Calculated properties

* GeSe₃ (#11): HSE06 (remark: doubtful) computed energy gap 0.24 eV; vs experiment: GeSe3 (amorphous): optical gap 2.04 eV (film, evaporated, as-deposited, Tauc plot)
* YB12 (Fm-3m): RPA@r²SCAN ΔH_f -0.26 eV atom⁻¹
* YScN₂ (#166): HSE06 (remark: doubtful: it includes the strain energy of another functional's geometry) relative energy E_rel (reference: C2 ordering) -7.832 meV per atom
* K₂PdSe₂ (#36): OFR2 CBM effective mass 0.66 m_e
* Cd₂Zn₂Hg₂S₃Se₃ (#1), 50% unlike-species pairs, P1 ordering: MACE-MPA-0 (machine-learned potential) relative energy E_rel (reference: Cm ordering) 2.829 meV per atom
* Hg4ZnSeTe4 (R3m), -0.5% uniaxial strain along [0001]: PBEsol volume per atom 32.1 Å³/atom
* KBiSTe (Cm): PBEsol (remark: doubtful) hole eff. mass (directional harmonic avg.) 1.277 m_e
* RhPt₃ (#221), biaxially strained by -1.2% in the (001) plane: PBEsol (remark: without LO-TO splitting) highest phonon wavenumber at q = 0 (without LO–TO splitting) 218 cm^-1